DFT results

## trigonal PbZrP2O8 in P-3m1
r2SCANh+SOC results
atomic volume: 14 Å3/atom

## rhombohedral NaRhF6 in R-3, -2.4% (0001) biaxial strain
r²SCAN results
net spin moment: 0.2 μ_B/atom